Calculated properties

| formula | space group | case | method | remark | result |
|---|---|---|---|---|---|
| AgGaOS | No. 14 | (001) slab, 5.8 Å film | DFT-LDA | - | theoretical direct gap Eg,dir 1.963 eV |
| SrIrSi | No. 129 | neutral interstitial H atom, 24-atom cell | DFT (PBEsol) | - | density of electronic states g(E) within roughly 0.4 eV on either side of the Fermi level 0.447 states/eV per atom |
| Sn₂Ge₅Si₅ | No. 115 | Sb substituting for Sn, 1 in 4 | AM05 | doubtful: it includes the strain energy of another functional's geometry | energy of substitution 0.67 eV |
| Ba₂NiGe | No. 160 | (112̄0) slab, 8.5 Å film | WC | - | WF 1.52 eV |
| Ti₂W₂CN | No. 119 | - | PET-OMAD-S (machine-learned potential) | - | B0 220 GPa |
| pyrite-type PtP₂ | No. 205 | - | HSE06 hybrid DFT | - | theoretical largest energy gap near the Fermi level 1.683 eV; theoretical energy of the lowest unoccupied state relative to the highest occupied state 1.683 eV |
| NiCu₂Al | No. 139 | (100) slab, 7.0 Å film | DFT-LDA | doubtful: it includes the strain energy of another functional's geometry | E_surf 2.15 J m⁻² |
| LaCu₃P₂ | No. 12 | - | MACE-MPA-0 (machine-learned potential) | - | G_VRH 42.53 GPa; E_Hill 111.3 GPa; Poisson's ratio (Voigt–Reuss–Hill average) 0.308; vL (polycrystal) 4.822 km/s; transverse elastic wave velocity in the polycrystal 2.538 km/s; ΘD (elastic) 332.5 K |